Calculated properties

triclinic Gd₃CuO₆ in P1̄, #2, temperature: 300 | Boltzmann equation in r²SCAN+U (remark: without scattering by spins) | mean lattice thermal conductivity in r2SCAN+U at 300 K: 3.52 W/(m K) | lattice thermal conductivity in its worst direction at 300 K by the Boltzmann equation in r2SCAN+U: 3.00 W/(m K) | ratio of the best direction's lattice thermal conductivity to the worst's at 300 K by the Boltzmann equation in r2SCAN+U: 1.31
orthorhombic MnFeSiO₄ in Pnma, #62, temperature: 300 | Boltzmann equation in r²SCAN+U (remark: without scattering by spins) | mean lattice thermal conductivity in r2SCAN+U at 300 K: 3.61 W/(m K) | lattice thermal conductivity in its worst direction at 300 K by the Boltzmann equation in r2SCAN+U: 2.22 W/(m K) | ratio of the best direction's lattice thermal conductivity to the worst's at 300 K by the Boltzmann equation in r2SCAN+U: 2.00
orthorhombic LaMoO₃ in Pnma, #62, temperature: 300 | Boltzmann equation in r²SCAN+U (remark: without scattering by spins) | mean lattice thermal conductivity in r2SCAN+U at 300 K: 5.25 W/(m K) | lattice thermal conductivity in its worst direction at 300 K by the Boltzmann equation in r2SCAN+U: 5.04 W/(m K) | ratio of the best direction's lattice thermal conductivity to the worst's at 300 K by the Boltzmann equation in r2SCAN+U: 1.08
orthorhombic Cu₂NiTeO₆ in Ibca, #73, temperature: 300 | Boltzmann equation in r²SCAN+U (remark: without scattering by spins) | mean lattice thermal conductivity in r2SCAN+U at 300 K: 1.66 W/(m K) | lattice thermal conductivity in its worst direction at 300 K by the Boltzmann equation in r2SCAN+U: 1.61 W/(m K) | ratio of the best direction's lattice thermal conductivity to the worst's at 300 K by the Boltzmann equation in r2SCAN+U: 1.08